Calculated properties

1. tetragonal Ag2Zn (#139): r²SCAN (remark: metallic, and in good metals electrons carry most of the heat) B/G ratio 3.96, speed of sound (longitudinal) 3.82 km s⁻¹, sound velocity v_T (shear mode) 1.66 km s⁻¹, average acoustic velocity 1.87 km s⁻¹, θ_Debye 221 K, amorphous limit of the lattice thermal conductivity 0.62 W/m·K
2. tetragonal Cu2NiSi (#123): r²SCAN average Bader volume of Cu 10.6 Å3, average Bader volume of Ni 11.1 Å3, average Bader volume of Si 12.3 Å3